Calculated properties

Formula & Symmetry & Theory & Result & lab value \\
\hline
K2TeI6 & P21/c & r²SCAN+rVV10 & ρ$_{calc}$ 4.34 g/cm^3; energy above the convex hull of competing phases -33 meV per atom; cohesive energy E$_c$ 2.31 eV per atom & - \\
Cs$_2$S$_3$ (dicesium trisulfide) & Cmc2$_1$, #36 & DFT (r2SCAN) & ρ$_{calc}$ 3.42 g/cm^3; energy above the convex hull of competing phases -32 meV per atom; cohesive energy E$_c$ 3.03 eV per atom & density 3.47 g/cm³ \\
TmTe$_5$ & Cmcm, #63 & r²SCAN+rVV10 & ρ$_{calc}$ 6.32 g/cm^3; energy above the convex hull of competing phases 79 meV per atom; DOS at the Fermi level 0.27 per eV per atom & - \\
PdCdSb & F-43m & DFT (r2SCAN) & ρ$_{calc}$ 8.61 g/cm^3; energy above the convex hull of competing phases -31 meV per atom; cohesive energy E$_c$ 2.95 eV per atom; DOS at the Fermi level 0.34 per eV per atom & - \\
Fe$_4$Pt & I4/m, #87 & DFT (r2SCAN) & ρ$_{calc}$ 11.02 g/cm^3; energy above the convex hull of competing phases 5 meV per atom; cohesive energy E$_c$ 5.03 eV per atom; DOS at the Fermi level 0.53 per eV per atom & - \\
Ag$_2$CdSiO$_4$ & I$\bar{4}$, #82 & r²SCAN+rVV10 & ρ$_{calc}$ 6.67 g/cm^3; energy above the convex hull of competing phases 71 meV per atom; cohesive energy E$_c$ 4.48 eV per atom & - \\
NiMnIn2O6 & P21/c & r²SCAN+U & ρ$_{calc}$ 7.00 g/cm^3; energy above the convex hull of competing phases 43 meV per atom & - \\
YRh$_5$ & P6/mmm, #191 & DFT (r2SCAN) & ρ$_{calc}$ 10.04 g/cm^3; energy above the convex hull of competing phases 79 meV per atom; cohesive energy E$_c$ 5.54 eV per atom; DOS at the Fermi level 1.16 per eV per atom & - \\
β-lithium gallate & - & DFT (r2SCAN) & ρ$_{calc}$ 4.19 g/cm^3; energy above the convex hull of competing phases -86 meV per atom; cohesive energy E$_c$ 4.71 eV per atom & density 4.19 g/cm³ (orthorhombic, class 2mm) \\
Li$_3$AgSe$_2$ & Ibam, #72 & DFT (r2SCAN) & ρ$_{calc}$ 4.02 g/cm^3; energy above the convex hull of competing phases 18 meV per atom; cohesive energy E$_c$ 3.20 eV per atom & - \\
Ni$_5$GeAs & P4/mmm, #123 & DFT (r2SCAN) & ρ$_{calc}$ 8.78 g/cm^3; energy above the convex hull of competing phases 11 meV per atom; cohesive energy E$_c$ 4.52 eV per atom; DOS at the Fermi level 0.60 per eV per atom & - \\
Sb$_2$S & P$\bar{3}$m1, #164 & vdW-DF-cx & ρ$_{calc}$ 5.78 g/cm^3; energy above the convex hull of competing phases 48 meV per atom; DOS at the Fermi level 0.05 per eV per atom & - \\
Sc$_2$Re$_2$B$_2$C & C2/m, #12 & DFT (r2SCAN) & ρ$_{calc}$ 9.25 g/cm^3; energy above the convex hull of competing phases 47 meV per atom; cohesive energy E$_c$ 6.76 eV per atom; DOS at the Fermi level 0.18 per eV per atom & - \\
Ba$_2$PdO$_3$ & Immm, #71 & DFT (r2SCAN) & ρ$_{calc}$ 6.78 g/cm^3; energy above the convex hull of competing phases -59 meV per atom; cohesive energy E$_c$ 4.98 eV per atom & - \\
Cu$_2$Ga$_2$Se$_3$S & C2, #5 & DFT (r2SCAN) & ρ$_{calc}$ 5.30 g/cm^3; energy above the convex hull of competing phases 4 meV per atom; cohesive energy E$_c$ 3.61 eV per atom & - \\
Li$_4$Ni$_3$V$_3$Sb$_2$O$_{16}$ & Cm, #8 & r²SCAN+U & ρ$_{calc}$ 4.98 g/cm^3; energy above the convex hull of competing phases 44 meV per atom & - \\
Ni$_2$SnP & Pnma, #62 & DFT (r2SCAN) & ρ$_{calc}$ 7.65 g/cm^3; energy above the convex hull of competing phases -2 meV per atom; cohesive energy E$_c$ 4.38 eV per atom; DOS at the Fermi level 0.30 per eV per atom & - \\
La11V12O36 & P1 & r²SCAN+U & ρ$_{calc}$ 6.31 g/cm^3; energy above the convex hull of competing phases 12 meV per atom & - \\
Fe$_3$B$_4$ & Immm, #71 & DFT (r2SCAN) & ρ$_{calc}$ 6.46 g/cm^3; energy above the convex hull of competing phases 72 meV per atom; cohesive energy E$_c$ 5.69 eV per atom; DOS at the Fermi level 0.26 per eV per atom & - \\
Pd$_2$PtCu & Cmmm, #65 & DFT (r2SCAN) & ρ$_{calc}$ 13.73 g/cm^3; energy above the convex hull of competing phases -7 meV per atom; cohesive energy E$_c$ 4.54 eV per atom; DOS at the Fermi level 0.96 per eV per atom & - \\
Pr3Re2N6 & I4/mmm & DFT (r2SCAN) & ρ$_{calc}$ 9.56 g/cm^3; energy above the convex hull of competing phases 9 meV per atom; DOS at the Fermi level 0.34 per eV per atom & - \\
NbV$_2$P & Cmcm, #63 & DFT (r2SCAN) & ρ$_{calc}$ 6.70 g/cm^3; energy above the convex hull of competing phases -33 meV per atom; cohesive energy E$_c$ 5.56 eV per atom; DOS at the Fermi level 0.50 per eV per atom & - \\
MnP$_4$O$_{11}$ & P$\bar{1}$, #2 & r²SCAN+U & ρ$_{calc}$ 2.82 g/cm^3; energy above the convex hull of competing phases 5 meV per atom & - \\
Y2Ir6B & Fm-3m & DFT (r2SCAN) & ρ$_{calc}$ 16.15 g/cm^3; energy above the convex hull of competing phases -9 meV per atom; cohesive energy E$_c$ 7.06 eV per atom; DOS at the Fermi level 0.40 per eV per atom & - \\
Sc$_2$O$_2$S (scandium oxysulfide) & P6$_3$/mmc, #194 & r²SCAN+rVV10 & ρ$_{calc}$ 3.81 g/cm^3; energy above the convex hull of competing phases -46 meV per atom; cohesive energy E$_c$ 6.83 eV per atom & - \\
NaCuO & I4/mmm, #139 & DFT (r2SCAN) & ρ$_{calc}$ 3.82 g/cm^3; energy above the convex hull of competing phases -50 meV per atom; cohesive energy E$_c$ 3.71 eV per atom & - \\
CuV2O6 & P-1 & r²SCAN+U & ρ$_{calc}$ 3.96 g/cm^3; energy above the convex hull of competing phases -3 meV per atom & - \\
ScCo$_4$Ge$_6$ & R$\bar{3}$m, #166 & DFT (r2SCAN) & ρ$_{calc}$ 7.59 g/cm^3; energy above the convex hull of competing phases 410 meV per atom; cohesive energy E$_c$ 4.04 eV per atom; DOS at the Fermi level 0.39 per eV per atom & - \\
ThNi$_5$P$_2$ & Immm, #71 & DFT (r2SCAN) & ρ$_{calc}$ 9.15 g/cm^3; energy above the convex hull of competing phases 8 meV per atom; cohesive energy E$_c$ 5.23 eV per atom; DOS at the Fermi level 0.75 per eV per atom & - \\
HfOS (hafnium oxysulfide) & P2$_1$3, #198 & DFT (r2SCAN) & ρ$_{calc}$ 8.21 g/cm^3; energy above the convex hull of competing phases -4 meV per atom; cohesive energy E$_c$ 6.86 eV per atom & - \\
Cu$_3$SiO$_4$ & I$\bar{4}$2m, #121 & DFT (r2SCAN) & ρ$_{calc}$ 5.34 g/cm^3; energy above the convex hull of competing phases 144 meV per atom; cohesive energy E$_c$ 4.84 eV per atom & - \\
BaRh12B6 & R-3m & DFT (r2SCAN) & ρ$_{calc}$ 9.80 g/cm^3; energy above the convex hull of competing phases -2 meV per atom; cohesive energy E$_c$ 5.88 eV per atom; DOS at the Fermi level 0.78 per eV per atom & - \\